Relaxed structures from a DFT study of interstitial Cu at the Ga core of the Lomer edge dislocation in GaP (F-43m)

They can include metastable forms and reference structures, such as a clean host or a free molecule. Learned potentials proposed many of the starting structures, and made any amorphous part.

The defect in the dipole's cell (CuGa280P280, charge +3), relaxed in r2SCAN:
561
Lattice="19.1433 -19.3605 -1.9294 19.1434 19.3605 1.9258 0 0 15.4207" pbc="T T T"
Ga 8.975 -1.085 -0.055
Ga 19.15 -17.298 0
P 17.352 -15.862 0
P 21.162 -15.91 0.002
Ga 19.649 -11.766 0.001
Ga 23.482 -11.793 0.007
Ga 15.904 -11.668 -0.002
Ga 12.143 -11.506 -0.002
P 21.584 -10.383 0.003
P 25.478 -10.444 0.01
P 10.204 -10.252 -0.003
P 14.072 -10.257 -0.003
P 17.813 -10.331 -0.001
Ga 8.289 -6.41 -0.004
Ga 12.121 -6.417 -0.005
Ga 15.883 -6.312 -0.003
Ga 19.613 -6.232 -0.001
Ga 23.463 -6.212 0.002
Ga 27.384 -6.126 0.003
Ga 31.319 -6.126 0.002
P 10.209 -5.157 -0.006
P 6.464 -5.006 -0.004
P 13.958 -5.024 -0.005
P 17.674 -4.852 -0.002
P 21.481 -4.831 0
P 25.362 -4.772 0.001
P 33.34 -4.771 0
P 29.351 -4.657 0.001
Ga 11.478 -1.206 -0.031
Ga 15.227 -0.872 -0.008
Ga 5.263 -0.785 0.01
Ga 1.432 -0.714 0.004
Ga 18.993 -0.725 -0.001
Ga 22.855 -0.674 -0.001
Ga 35.85 -0.67 -0.001
Ga 26.792 -0.576 0
Ga 31.91 -0.575 -0.001
P 13.099 0.507 0.05
P 18.771 -18.642 1.928
Ga 17.575 -14.504 1.926
Ga 21.385 -14.544 1.929
P 23.396 -13.194 1.932
P 19.533 -13.132 1.928
P 15.83 -12.99 1.925
Ga 10.204 -8.966 1.922
Ga 14.068 -8.969 1.924
Ga 17.827 -8.996 1.927
Ga 21.603 -8.998 1.931
Ga 25.485 -9.017 1.937
Ga 29.35 -9.028 1.932
P 8.272 -7.698 1.921
P 12.138 -7.703 1.92
P 15.945 -7.624 1.922
P 19.694 -7.593 1.928
P 23.532 -7.611 1.932
P 27.418 -7.564 1.932
Ga 10.195 -3.864 1.905
Ga 6.579 -3.673 1.901
Ga 13.843 -3.699 1.903
Ga 17.507 -3.506 1.927
Ga 21.31 -3.46 1.927
Ga 25.237 -3.376 1.929
Ga 33.467 -3.374 1.928
Ga 29.353 -3.225 1.929
P 8.472 -2.374 1.877
P 11.951 -2.402 1.919
P 4.894 -2.124 1.933
P 15.53 -2.15 1.942
P 19.304 -2.069 1.928
P 23.158 -2.034 1.928
P 35.543 -2.032 1.927
P 27.159 -1.927 1.928
P 31.543 -1.927 1.927
Ga 7.811 1.856 1.928
Ga 12.564 1.9 1.946
Ga 3.854 2.023 1.929
Ga 16.55 2.023 1.928
Ga 20.404 2.063 1.925
Ga 24.181 2.121 1.926
Ga 34.516 2.121 1.925
Ga 27.7 2.577 1.925
Ga 30.997 2.578 1.925
P 10.187 2.99 1.94
P 5.959 3.349 1.935
P 14.442 3.35 1.934
P 18.386 3.45 1.925
P 22.2 3.499 1.926
P 25.758 3.777 1.925
P 32.938 3.777 1.924
P 29.348 4.125 1.924
Ga 8.25 7.445 1.946
Ga 12.135 7.421 1.926
Ga 16.064 7.569 1.931
Ga 19.904 7.599 1.927
Ga 23.649 7.696 1.925
Ga 27.409 7.855 1.924
P 10.201 8.885 1.934
P 14.058 8.901 1.928
P 17.965 8.978 1.929
P 21.74 9.034 1.926
P 25.481 9.107 1.924
Ga 19.952 13.14 1.927
Ga 23.681 13.065 1.924
Ga 16.097 13.151 1.929
P 18.079 14.533 1.928
P 21.89 14.524 1.928
P 10.204 -10.251 3.85
P 14.074 -10.259 3.849
Ga 8.289 -6.413 3.844
Ga 12.116 -6.417 3.842
Ga 15.879 -6.31 3.844
P 10.204 -5.148 3.833
P 6.467 -5.004 3.823
P 13.948 -5.019 3.827
Ga 8.987 -1.121 3.796
Ga 11.401 -1.11 3.811
Ga 15.12 -0.775 3.841
P 13.006 0.539 3.845
P 23.613 11.747 3.848
Ga 19.157 -17.298 3.854
P 17.357 -15.862 3.854
P 21.174 -15.911 3.856
Ga 19.654 -11.768 3.855
Ga 23.492 -11.8 3.859
Ga 15.907 -11.67 3.852
Ga 12.143 -11.507 3.852
P 25.491 -10.457 3.861
P 21.592 -10.388 3.856
P 17.816 -10.333 3.853
Ga 19.611 -6.232 3.854
Ga 23.462 -6.211 3.859
Ga 27.385 -6.128 3.859
Ga 31.318 -6.128 3.858
P 17.671 -4.852 3.853
P 21.479 -4.831 3.856
P 25.362 -4.773 3.857
P 33.339 -4.772 3.856
P 29.351 -4.658 3.857
Ga 5.284 -0.78 3.85
Ga 1.441 -0.714 3.856
Ga 18.971 -0.715 3.852
Ga 22.846 -0.671 3.854
Ga 35.854 -0.67 3.854
Ga 26.789 -0.575 3.854
Ga 31.911 -0.574 3.854
P 7.392 0.534 3.855
P 3.495 0.677 3.859
P 16.912 0.677 3.853
P 20.782 0.718 3.853
P 24.663 0.789 3.854
P 34.035 0.789 3.853
P 28.229 1.298 3.853
P 30.468 1.298 3.853
Ga 10.2 4.485 3.864
Ga 6.141 4.735 3.861
Ga 14.264 4.742 3.861
Ga 18.167 4.82 3.853
Ga 21.978 4.859 3.853
Ga 25.658 5.096 3.852
Ga 33.038 5.095 3.852
Ga 29.348 5.368 3.852
P 8.239 5.98 3.864
P 12.164 5.978 3.86
P 16.156 6.168 3.856
P 20.019 6.23 3.853
P 23.723 6.373 3.852
P 27.416 6.576 3.851
P 31.28 6.576 3.851
Ga 14.066 10.337 3.857
Ga 17.954 10.366 3.856
Ga 21.731 10.373 3.853
Ga 25.486 10.396 3.85
P 16.021 11.746 3.856
P 12.138 11.797 3.859
P 19.863 11.773 3.854
Ga 18.253 15.906 3.856
Ga 22.067 15.875 3.856
P 20.255 17.297 3.856
P 8.462 -2.46 5.694
P 11.948 -2.46 5.696
Ga 7.866 1.875 5.748
Ga 12.53 1.883 5.74
P 18.77 -18.64 5.783
Ga 17.577 -14.504 5.782
Ga 21.389 -14.545 5.784
P 23.402 -13.198 5.786
P 19.537 -13.134 5.782
P 15.832 -12.99 5.78
Ga 10.203 -8.966 5.776
Ga 14.069 -8.971 5.774
Ga 17.825 -8.994 5.778
Ga 21.606 -9.001 5.781
Ga 25.491 -9.027 5.789
Ga 29.35 -9.033 5.791
P 8.27 -7.699 5.771
P 12.139 -7.703 5.768
P 15.942 -7.619 5.773
P 19.696 -7.597 5.779
P 23.536 -7.617 5.785
P 27.42 -7.567 5.788
Ga 10.203 -3.936 5.794
Ga 6.528 -3.737 5.766
Ga 13.88 -3.74 5.761
Ga 17.496 -3.496 5.773
Ga 21.305 -3.458 5.781
Ga 25.235 -3.375 5.783
Ga 33.468 -3.374 5.783
Ga 29.352 -3.225 5.784
P 4.898 -2.129 5.775
P 15.511 -2.132 5.759
P 19.298 -2.065 5.778
P 23.154 -2.032 5.781
P 35.545 -2.032 5.782
P 27.157 -1.927 5.782
P 31.544 -1.927 5.782
Ga 3.873 2.027 5.778
Ga 16.535 2.032 5.772
Ga 20.398 2.064 5.779
Ga 24.179 2.121 5.781
Ga 34.52 2.121 5.78
Ga 27.699 2.578 5.78
Ga 30.998 2.578 5.78
P 10.202 3.01 5.791
P 5.987 3.345 5.788
P 14.419 3.344 5.783
P 18.379 3.451 5.78
P 22.197 3.499 5.78
P 25.757 3.777 5.78
P 32.94 3.776 5.779
P 29.349 4.125 5.779
Ga 8.269 7.426 5.795
Ga 12.142 7.43 5.789
Ga 16.065 7.566 5.784
Ga 19.903 7.598 5.781
Ga 23.648 7.695 5.779
Ga 27.409 7.855 5.778
P 10.205 8.885 5.79
P 14.063 8.904 5.787
P 17.965 8.976 5.783
P 21.74 9.034 5.78
P 25.48 9.106 5.777
Ga 16.095 13.149 5.785
Ga 19.95 13.137 5.782
Ga 23.68 13.062 5.77
P 18.077 14.531 5.783
P 21.889 14.52 5.78
Ga 19.154 -17.298 7.712
P 17.356 -15.862 7.709
P 21.171 -15.911 7.711
Ga 19.651 -11.766 7.707
Ga 23.488 -11.797 7.71
Ga 15.905 -11.668 7.706
Ga 12.143 -11.506 7.706
P 25.492 -10.461 7.718
P 21.589 -10.386 7.708
P 14.073 -10.256 7.704
P 17.814 -10.331 7.705
P 10.204 -10.25 7.705
Ga 8.273 -6.436 7.707
Ga 12.135 -6.44 7.703
Ga 15.887 -6.317 7.703
Ga 19.614 -6.234 7.703
Ga 23.463 -6.213 7.71
Ga 27.385 -6.128 7.713
Ga 31.318 -6.127 7.713
P 10.206 -5.194 7.706
P 6.46 -5.015 7.71
P 13.954 -5.026 7.7
P 17.674 -4.853 7.696
P 21.48 -4.832 7.707
P 25.362 -4.773 7.71
P 33.34 -4.772 7.711
P 29.351 -4.658 7.712
Ga 8.417 -1.409 7.702
Ga 11.994 -1.416 7.707
Ga 5.221 -0.809 7.713
Ga 15.192 -0.81 7.695
Ga 1.433 -0.718 7.713
Ga 18.983 -0.721 7.707
Ga 22.849 -0.671 7.709
Ga 35.853 -0.67 7.709
Ga 26.79 -0.575 7.709
Ga 31.911 -0.574 7.709
P 7.39 0.592 7.713
P 13.015 0.589 7.699
P 3.484 0.691 7.713
P 16.928 0.688 7.704
P 20.786 0.72 7.707
P 24.665 0.79 7.708
P 34.035 0.79 7.708
P 28.23 1.299 7.708
P 30.469 1.299 7.708
Ga 10.207 4.479 7.73
Ga 6.149 4.73 7.718
Ga 14.262 4.738 7.707
Ga 18.167 4.82 7.707
Ga 21.979 4.859 7.708
Ga 25.659 5.096 7.707
Ga 33.039 5.095 7.706
Ga 29.348 5.369 7.707
P 8.246 5.973 7.725
P 12.165 5.975 7.72
P 16.154 6.165 7.71
P 20.02 6.23 7.708
P 23.723 6.374 7.707
P 27.417 6.577 7.706
P 31.28 6.576 7.705
Ga 14.065 10.334 7.717
Ga 17.955 10.366 7.709
Ga 21.734 10.375 7.705
Ga 25.483 10.394 7.702
P 16.02 11.744 7.714
P 12.137 11.794 7.716
P 19.864 11.773 7.709
P 23.616 11.752 7.701
Ga 18.252 15.904 7.711
Ga 22.06 15.867 7.708
P 20.257 17.297 7.709
P 18.766 -18.644 9.638
Ga 17.571 -14.503 9.637
Ga 21.376 -14.543 9.639
P 23.385 -13.188 9.636
P 19.528 -13.13 9.635
P 15.828 -12.987 9.635
Ga 10.203 -8.969 9.634
Ga 14.072 -8.975 9.634
Ga 17.829 -8.998 9.633
Ga 21.605 -9.001 9.636
Ga 25.487 -9.023 9.641
Ga 29.349 -9.031 9.645
P 8.269 -7.704 9.64
P 12.141 -7.709 9.635
P 15.947 -7.625 9.631
P 19.696 -7.595 9.632
P 23.534 -7.615 9.638
P 27.418 -7.566 9.641
Ga 10.205 -3.935 9.618
Ga 13.885 -3.748 9.641
Ga 17.518 -3.516 9.625
Ga 21.314 -3.462 9.635
Ga 25.238 -3.376 9.637
Ga 33.468 -3.374 9.638
Ga 29.353 -3.225 9.638
P 15.54 -2.162 9.611
P 19.309 -2.071 9.632
P 23.16 -2.034 9.635
P 35.545 -2.032 9.637
P 27.16 -1.927 9.637
P 31.544 -1.927 9.637
Ga 16.552 2.024 9.639
Ga 20.406 2.062 9.636
Ga 24.183 2.121 9.636
Ga 34.519 2.121 9.636
Ga 27.701 2.578 9.635
Ga 30.999 2.578 9.635
P 5.982 3.342 9.644
P 14.435 3.341 9.632
P 18.387 3.45 9.634
P 22.201 3.5 9.635
P 25.76 3.777 9.635
P 32.94 3.777 9.634
P 29.349 4.125 9.635
Ga 16.068 7.57 9.634
Ga 19.906 7.601 9.634
Ga 23.649 7.696 9.633
Ga 27.409 7.856 9.633
P 14.059 8.896 9.647
P 17.967 8.979 9.636
P 21.743 9.037 9.633
P 25.481 9.108 9.632
Ga 16.096 13.149 9.64
Ga 19.949 13.136 9.638
Ga 23.672 13.053 9.636
P 18.078 14.532 9.639
P 21.889 14.52 9.638
Ga 6.535 -3.73 9.651
P 11.955 -2.464 9.717
P 8.471 -2.447 9.716
P 4.897 -2.129 9.652
Ga 7.85 1.86 9.692
Ga 12.556 1.881 9.661
Ga 3.867 2.024 9.651
P 10.208 2.982 9.662
Ga 8.268 7.417 9.658
Ga 12.136 7.412 9.656
P 10.204 8.877 9.651
Ga 15.199 -0.836 11.53
P 13.107 0.456 11.492
Ga 14.278 4.749 11.541
Ga 19.133 -17.298 11.566
P 17.34 -15.86 11.564
P 21.13 -15.905 11.566
Ga 19.65 -11.767 11.565
Ga 23.484 -11.797 11.568
Ga 15.905 -11.669 11.564
Ga 12.143 -11.506 11.563
P 25.484 -10.454 11.569
P 21.587 -10.385 11.565
P 10.205 -10.25 11.563
P 14.074 -10.258 11.563
P 17.814 -10.331 11.563
Ga 8.288 -6.42 11.566
Ga 12.121 -6.427 11.562
Ga 15.892 -6.322 11.56
Ga 19.617 -6.236 11.561
Ga 23.464 -6.213 11.565
Ga 27.385 -6.127 11.568
Ga 31.319 -6.126 11.567
P 10.208 -5.161 11.569
P 6.463 -5.014 11.582
P 13.961 -5.038 11.567
P 17.678 -4.858 11.557
P 21.482 -4.832 11.564
P 25.363 -4.772 11.565
P 33.34 -4.771 11.566
P 29.351 -4.657 11.566
Ga 8.995 -1.101 11.615
Ga 11.422 -1.124 11.618
Ga 5.279 -0.781 11.577
Ga 1.437 -0.714 11.569
Ga 18.997 -0.725 11.56
Ga 22.858 -0.674 11.563
Ga 35.852 -0.67 11.564
Ga 26.794 -0.576 11.564
Ga 31.911 -0.575 11.564
P 7.372 0.534 11.59
P 3.485 0.673 11.569
P 16.948 0.664 11.554
P 20.801 0.715 11.561
P 24.672 0.789 11.563
P 34.033 0.789 11.563
P 28.232 1.298 11.562
P 30.47 1.299 11.563
Ga 10.181 4.424 11.601
Ga 6.12 4.734 11.572
Ga 18.178 4.821 11.559
Ga 21.984 4.859 11.562
Ga 25.661 5.097 11.562
Ga 33.037 5.096 11.561
Ga 29.348 5.37 11.562
P 12.154 5.943 11.593
P 8.236 5.958 11.591
P 16.165 6.175 11.561
P 20.026 6.234 11.561
P 23.726 6.376 11.561
P 27.417 6.579 11.561
P 31.279 6.578 11.56
Ga 14.066 10.336 11.57
Ga 17.953 10.365 11.566
Ga 21.73 10.371 11.564
Ga 25.481 10.391 11.564
P 16.021 11.745 11.568
P 23.612 11.746 11.565
P 12.137 11.795 11.57
P 19.863 11.772 11.566
Ga 18.252 15.904 11.566
Ga 22.061 15.867 11.569
P 20.256 17.296 11.567
Ga 13.071 1.693 13.447
P 18.761 -18.644 13.494
Ga 17.569 -14.504 13.493
Ga 21.371 -14.543 13.496
P 23.375 -13.184 13.501
P 19.524 -13.129 13.494
P 15.826 -12.988 13.492
Ga 10.204 -8.966 13.491
Ga 14.07 -8.97 13.49
Ga 17.827 -8.997 13.491
Ga 21.604 -9 13.494
Ga 25.486 -9.02 13.497
Ga 29.348 -9.029 13.497
P 8.272 -7.7 13.493
P 12.14 -7.704 13.491
P 15.946 -7.624 13.492
P 19.695 -7.595 13.492
P 23.533 -7.613 13.494
P 27.417 -7.564 13.496
Ga 10.207 -3.879 13.494
Ga 6.568 -3.687 13.501
Ga 13.867 -3.729 13.488
Ga 17.517 -3.513 13.485
Ga 21.315 -3.461 13.492
Ga 25.239 -3.376 13.493
Ga 33.468 -3.373 13.493
Ga 29.353 -3.225 13.494
P 8.468 -2.406 13.489
P 11.981 -2.441 13.478
P 15.54 -2.163 13.466
P 4.896 -2.122 13.499
P 19.311 -2.071 13.49
P 23.162 -2.034 13.492
P 35.544 -2.032 13.492
P 27.16 -1.927 13.493
P 31.543 -1.927 13.492
Ga 7.688 1.897 13.519
Ga 3.809 2.025 13.5
Ga 16.642 2.012 13.485
Ga 20.435 2.059 13.49
Ga 24.193 2.12 13.491
Ga 34.51 2.12 13.491
Ga 27.704 2.578 13.49
Ga 30.997 2.578 13.49
P 5.865 3.369 13.501
P 14.585 3.402 13.489
P 18.439 3.461 13.49
P 22.219 3.503 13.491
P 25.765 3.779 13.49
P 32.935 3.778 13.489
P 29.35 4.126 13.489
Ga 8.258 7.429 13.507
Ga 12.138 7.419 13.506
Ga 16.063 7.568 13.494
Ga 19.904 7.598 13.492
Ga 23.648 7.695 13.491
Ga 27.409 7.855 13.489
P 10.202 8.88 13.501
P 14.059 8.9 13.498
P 17.964 8.976 13.494
P 21.74 9.034 13.491
P 25.48 9.105 13.492
Ga 19.95 13.137 13.494
Ga 23.675 13.057 13.495
Ga 16.097 13.15 13.495
P 18.078 14.532 13.494
P 21.889 14.52 13.497
P 9.925 2.961 13.594
Cu 10.931 1.154 14.524
P 7.338 0.539 15.427
P 3.474 0.675 15.426
P 16.938 0.672 15.421
P 20.796 0.716 15.42
P 24.67 0.789 15.42
P 34.031 0.789 15.419
P 28.23 1.298 15.418
P 30.469 1.299 15.418
Ga 6.107 4.74 15.433
Ga 14.263 4.748 15.446
Ga 18.173 4.82 15.423
Ga 21.982 4.859 15.42
Ga 25.659 5.096 15.418
Ga 33.035 5.095 15.417
Ga 29.348 5.369 15.417
P 8.2 6.002 15.447
P 12.138 5.952 15.421
P 16.157 6.172 15.423
P 20.022 6.232 15.42
P 23.724 6.374 15.419
P 27.416 6.577 15.417
P 31.278 6.577 15.416
Ga 14.067 10.338 15.424
Ga 17.953 10.366 15.421
Ga 21.731 10.372 15.419
Ga 25.485 10.396 15.418
P 16.021 11.746 15.422
P 23.613 11.746 15.421
P 12.137 11.796 15.424
P 19.863 11.772 15.421
Ga 18.254 15.907 15.422
Ga 22.069 15.877 15.422
P 20.255 17.297 15.421
Ga 10.118 4.488 15.462
